Computed values

Diffusion of interstitial Ni in Zr [P63/mmc, No. 194] was studied in RPBE on r2SCAN geometries (remark: not checked against measurements), where its solution energy at the highest saddle (against bulk Ni) equals 1.01 eV.

an isolated Cu adatom at the A step of stepped Rh(111) (square microfacet) was studied in RPBE, where its energy at the step's foot relative to the terrace equals -0.681 eV.

An O atom (bonded to 3 In and 1 Zn; 2.80 Å from the defect) at an O vacancy holding two H (charge +2; as one H on metal and a hydroxyl; the missing O was bonded to 3 In and 1 Ga; nearest metals In at 2.1 Å, In at 2.2 Å, Ga at 2.3 Å, In at 2.4 Å and Ga at 3.4 Å) in non-crystalline InGaZnO4 was studied in DFT-r2SCAN (remark: not checked against measurements; a learned potential made the glass; without the cell's charged background, about 0.2 eV higher per unit of positive charge; with the core hole its sign may differ), where its initial-state O 1s binding-energy shift (relative to its element's mean in the defect-free film) equals 0.43 eV and its initial-state O 1s binding-energy shift (relative to the same atom without the defect) equals 0.30 eV.

Within r2SCAN+rVV10, SiMe3(NMe2) adsorbed on fluorinated rutile TiO2(110), with 5.2 terminal F and 5.2 bridging F per nm² (coverage 0.87 per nm², intact) (remark: the gap nearly closes, so it's sensitive to the cell and method; the surface is metastable, as it has a lower form) is found to have a shortest nonbonded distance from adsorbate H to surface Ti of 3.27 Å, a largest change in Si-N bond length on adsorption of 0.055 Å, a largest change in Si-C bond length on adsorption of -0.017 Å and a largest change in C-H bond length on adsorption of -0.011 Å.

calcium- and niobium-codoped wurtzite GaN, with 16.7% and 8.33% of cation sites occupied, respectively (stress-free, one quasi-random Ga36Ca8Nb4N48 cell) was studied in r2SCAN+rVV10 (remark: this method missed its lab check), where its optical permittivity perpendicular to c equals 5.92 and its optical permittivity along c equals 6.01.

Within HSE06 ΔSCF on r2SCAN geometries, B on Al's site in wurtzite AlN [P63mc] (charge 0, atom: N with 4 Al at 1.87 to 1.88 Å, 3.1 Å from the defect) (remark: such values missed their lab check) is found to have a core-level N 1s binding-energy shift (relative to the perfect crystal) of -0.14 eV.

the reaction Ir(acac)* + O* → Ir(CH3C(O)CC(CH3)O)* + OH* on Ir(211) (acac: acetylacetonate) was studied in harmonic transition-state theory on rev-vdW-DF2 (remark: this method missed its lab check on barriers), where its log10 of the forward rate constant in s⁻¹ (200 °C, per site at unit coverages) equals -2.7, its log10 of the forward rate constant in s⁻¹ (300 °C, per site at unit coverages) equals 0.1, its log10 of the forward rate constant in s⁻¹ (400 °C, per site at unit coverages) equals 2.1 and its log10 of the backward rate constant in s⁻¹ (300 °C, per site at unit coverages) equals -0.7.

A Cu interstitial defect (Cu_{i}) in monoclinic HfO2 [P21/c, No. 14] (net spin 1 μB at charge 0 and 0 μB at charge -1) was studied in DFT-HSE06 (remark: one charge is never the lowest (negative U)), where its mass-weighted displacement ΔQ between the charge states (0/-1) equals 2.56 amu^½ Å and its largest displacement of an atom between the charge states (0/-1) equals 0.15 Å.

Within DFT (LDA), Hf0.5Zr0.5O2 (polar orthorhombic, No. 29) doped with Lu and Ta on 3.12% and 3.12% of the cation sites respectively (stress-free, one quasi-random Hf15Zr15LuTaO64 cell) (remark: not checked against measurements) is found to have a mean optical permittivity of 5.34.

Within r2SCAN+rVV10, the reaction O-H* + GaEt3 → O-GaEt2* + C2H6 (first ligand exchange) on hydroxylated bixbyite In2O3(111) surface with a bridging OH density of 3.4 nm⁻² (1.78 nm² cell) is found to have a length of the new Ga-O bond in the product of 1.94 Å.

Within HSE06-D3(BJ)//r2SCAN+rVV10, the etch step (*Si)2GeH2 + H(g) → (*Si)GeH3 + *Si• (H• breaking the Ge-Si back bond, from the Ge side; once the site has reacted with 1 H2) on H-terminated Si0.5Ge0.5(100)-(2×1) surface with one H per dimer atom (at a site where one Ge atom starts bonded to H at 1.53, H at 1.54, Si at 2.39, Si at 2.40 Å, 1.22 nm² cell) (remark: not checked against measurements; one random arrangement of the alloy) is found to have a reaction energy (from the separated reactants to the product) of -0.90 eV.

Within optB88-vdW//rev-vdW-DF2, SiBrI* dissociation into SiBr* and I* on the Si-terminated C49-TiSi2(021) surface (a < c < b) (remark: not checked against measurements) is found to have a reaction energy (each species adsorbed separately) of -0.79 eV.

the gas-phase dissociative electron attachment e⁻ + Al(O2CH) → Al⁻ + O2CH was studied in CCSD(T)//ωB97X-D3(BJ) (remark: not checked against measurements), where its thermochemical threshold energy at 0 K equals 5.08 eV.

A metal with a share of the trapped electrons at interstitial H (charge -1; with two electrons trapped on metals) in amorphous In-Ga-Zn oxide (In:Ga:Zn = 2:3:1) was studied in HSE06 ΔSCF on r2SCAN geometries (remark: not checked against measurements; a learned potential made the glass; most sites may ionize in a larger cell; some sites include a lasting rearrangement of the glass; most sites are probably less stable than at charge +1), where its scatter (1σ) of the core-level In 3d binding-energy shift (over 7 sites where that is In) equals 0.33 eV.

Within optB88-vdW//rev-vdW-DF2, Ni(tmeda)(CH3)Cl adsorbed on Al/Ni-terminated NiAl(110) (tmeda: tetramethylethylenediamine) (remark: the same calculation in rev-vdW-DF2 missed its lab check; a bond is so stretched that an adsorbate may be little more than its pieces) is found to have a formation energy (against Ni(s), CH4(g), NH3(g), HCl(g) and H2(g)) of 4.76 eV.

a Si dangling bond back-bonded to three C atoms near the Al2O3/4H-SiC(0001) interface (0.8 Å into the 4H-SiC from interface 1, the Si face, (0001), of 4H-SiC against Al2O3, total charge 0, reaction: Si• + H2O → Si-OH + H) was studied in DFT-r2SCAN (remark: one path at one site in one model; an end point may not be fully relaxed; the path dips below its end; more than one step, with one saddle converged; only H's modes are counted, with one too many at the saddle; not checked against measurements), where its zero-point correction to the forward barrier (with hydrogen) equals -0.010 eV, its zero-point correction to the forward barrier (with deuterium) equals -0.007 eV, its zero-point correction to the reverse barrier (with hydrogen) equals 0.258 eV, its zero-point correction to the reverse barrier (with deuterium) equals 0.183 eV, its zero-point correction to the reaction energy (with hydrogen) equals -0.268 eV and its zero-point correction to the reaction energy (with deuterium) equals -0.190 eV.

A Ge atom (bonded to 1 O at 1.77 Å and 3 Ge at 2.42 to 2.46 Å; 1.6 Å into the Ge from the interface) in a stack of GeO2 on Ge(001) (model 2) was studied in DFT-HSE06 (remark: one small model of the interface), where its intrinsic-atomic-orbital (IAO) charge of Ge (ground state) equals 0.43 e.

Within harmonic transition-state theory on r2SCAN+rVV10//rev-vdW-DF2, the surface reaction WHO2Cl(ads) + H(ads) → WO2Cl(ads) + H2(ads) on W(110) (remark: the same calculation in rev-vdW-DF2 missed its lab check on barriers; probably too high; only an estimate, as no saddle converged) is found to have a log10 of the forward rate constant in s⁻¹ (200 °C, per site at unit coverages) of -3.9, a log10 of the forward rate constant in s⁻¹ (300 °C, per site at unit coverages) of -0.5, a log10 of the forward rate constant in s⁻¹ (400 °C, per site at unit coverages) of 2.0 and a log10 of the backward rate constant in s⁻¹ (300 °C, per site at unit coverages) of 3.5.

Within HSE06 band edges on the r2SCAN+rVV10 line-up, a shorted capacitor of polar (Pca21) Hf0.5Zr0.5O2 (001) between Mo(110) electrodes (8 cation planes thick, ordered alloy, bcc Mo strained to fit the film, abrupt single-domain model, polarization counted from cubic fluorite, with 1/6 O added for each outermost cation at its top interface, polarized away from the top interface) (remark: this method missed its lab check) is found to have an electron barrier (interface that the polarization points away from) of 1.88 eV, an electron barrier (interface that the polarization points toward) of 1.96 eV, a hole barrier (interface that the polarization points away from) of 3.88 eV and a hole barrier (interface that the polarization points toward) of 3.81 eV.

The removal of one surface atom as Cu(g) on bare Cu(111) following chlorine adsorption, 1.5 × 10¹⁴ cm⁻² Cl added (0.66 nm² cell) was studied in RPBE//r2SCAN+rVV10 (remark: not checked against measurements; an upper bound), where its removal energy (at the easiest site found, with any ligands taken from the surface) equals 3.49 eV.

A Cl-for-C substitution (Cl_{C}) in 4H-SiC (4H polytype, charge +2, spin 1/2, on the hexagonal site of C, about Cs symmetry, nucleus: C with 4 Si at 1.83 to 1.90 Å, 1.83 Å from the atom with the most spin, mean of 2 alike) was studied in r2SCAN on HSE06 geometries (remark: in a test radical the isotropic part was over 25% off the all-electron value), where its isotropic ¹³C hyperfine coupling a equals 18.7 MHz and its axial ¹³C hyperfine coupling b (A∥ = a + 2b) equals 2.40 MHz.

A Zn atom (neighbours O at 1.98, 2.00, 2.01, 2.08 and 2.47 Å; H at 1.70 Å; nearest metal Zn at 2.89 Å; 1.7 Å from the defect) at interstitial H (charge 0; as H on metal; nearest metals Zn at 1.7 Å, In at 2.1 Å, In at 2.4 Å, In at 3.0 Å and In at 3.3 Å) in In-Zn-O in the amorphous phase (In:Zn at. ratio 1:1) was studied in DFT-r2SCAN (remark: a learned potential made the glass; the structure isn't a minimum in HSE06; this form is never the stable one in HSE06), where its net s spin on the atom (in its PAW sphere) equals -0.014 electrons, its net p spin on the atom (in its PAW sphere) equals -0.009 electrons and its net d spin on the atom (in its PAW sphere) equals 0.103 electrons.

oxygen vacancy with incorporated nitrogen near the interface between amorphous HfO2 and the amorphous InGa3Zn2O8 beneath it (2.0 Å into the amorphous HfO2 from interface 1) was studied in DFT-HSE06 (remark: one site in one model; includes a wider rearrangement of the stack; not checked against measurements), where its binding energy (positive if bound) relative to a free N atom (charge +1 before and after) equals 4.33 eV.

Randomly placed interstitial O atoms in Ni2Si [Pnma] (3.1 per 100 lattice sites) was studied in r2SCAN on PBEsol geometries, where its density of states at the Fermi level equals 0.40 states/(eV atom).

A Ga-for-Si substitution (Ga_{Si}) in quartz (SiO2) [P3221, No. 154] (charge 0, spin 1/2, about C1 symmetry) was studied in DFT-HSE06 (remark: HSE06, which gave the structure, may spread the hole too far), where its net spin on all the Ga atoms equals -0.01 electrons, its net spin on all the O atoms equals 1.02 electrons and its net spin on all the Si atoms equals -0.01 electrons.

Within HSE06 on r2SCAN geometries, an O atom (bonded to 3 In; 2.73 Å from the defect) at interstitial H (charge +1; as a hydroxyl; nearest metals Ga at 2.3 Å, Ga at 2.3 Å, Zn at 2.7 Å, In at 2.8 Å and Zn at 3.0 Å) in amorphous 2:1:2 indium-gallium-zinc oxide (remark: such values missed their lab check; a learned potential made the glass) is found to have a quadrupole coupling C_Q of ¹⁷O of 6.01 MHz.

beryllium- and tin-codoped wurtzite AlN, with 16.7% and 16.7% of cation sites occupied, respectively (stress-free, one quasi-random Al32Be8Sn8N48 cell) was studied in DFT-PBEsol, where its static permittivity perpendicular to c (at fixed strain) equals 9.98 and its static permittivity along c (at fixed strain) equals 11.76.

Within transition-state theory on CCSD(T)//PBE0-D3(BJ) with Lindemann falloff, the gas-phase reaction Cu(iPr-amd) → CuH + CH3CH(CH3)NC(CH3)NC(CH3)CH3 (iPr-amd: N,N'-diisopropylacetamidinate) (remark: the same calculation in ωB97M-V missed its lab check on main-group rates; the saddle lies below the separated products) is found to have a log10 of the rate constant in s⁻¹ (300 °C, in 100 Pa of N2) of 4.6.

Within transition-state theory on optB88-vdW//r2SCAN+rVV10, the reaction O-H* + SiMe3(NMe2) → O-SiMe3* + HNMe2 (SiMe3(NMe2) = (dimethylamino)trimethylsilane) on 2×1 reconstruction of Si(100) with one OH and one H coadsorbed on each dimer and OH at the same end of every dimer in a row (1.18 nm² cell, gas at 10 Pa) (remark: r2SCAN+rVV10 missed its lab check on sticking probabilities) is found to have a Arrhenius activation energy of the reaction from the adsorbed state (250 °C) of 0.62 eV, a log10 of the rate constant of the reaction from the adsorbed state in s⁻¹ (250 °C) of 5.4, a log10 of the reverse rate constant in s⁻¹ (250 °C) of -0.5 and a log10 of the reaction probability per collision (250 °C) of -4.1.

An In atom (bonded to 5 O at 2.08 to 2.29 Å) in In-Ga-O in the amorphous phase (In:Ga at. ratio 3:1) (defect-free, quenched sample 1) was studied in LAK on r2SCAN geometries (remark: such values missed their lab check, which had only other elements; a learned potential made the glass), where its quadrupole coupling C_Q of ¹¹⁵In equals -138 MHz.

thermal ALD of CuAl2 on Al-terminated θ-CuAl2(001) from Cu(hfac)2, then AlH(CH3)2 (doses: 10 Pa for 2 s then 100 Pa for 10 s, with 5 s purges, hfac: hexafluoroacetylacetonate) was studied in a mean-field microkinetic model on optB88-vdW//rev-vdW-DF2 (worse than guessing on published processes) (remark: this model missed its lab check; the precursor already loosens a ligand as it lands; the model has no sink for the precursor's carbon, so any that stays limits growth; saturation is unsure, as dense layers rebuild the surface; the cycles deposit an excess of the co-reactant's metal, off the film's composition, with solid C favoured; the co-reactant alone keeps depositing its own metal), where its net Al growth per cycle (300 °C) equals 430 atoms/nm² and its net Cu growth per cycle (300 °C) equals 0.23 atoms/nm².

An As-for-Si substitution (As_{Si}) in β-Si3N4 (net spin 0 μB at charge +1 and 1 μB at charge 0) was studied in DD-r2SCAN + one-dimensional multiphonon theory with HSE06 coupling (remark: one charge is never the lowest (negative U); such values missed their lab check badly, and real capture can be far faster), where its direct multiphonon capture cross-section at 300 K (hole capture at charge 0) equals 4.7e-24 cm².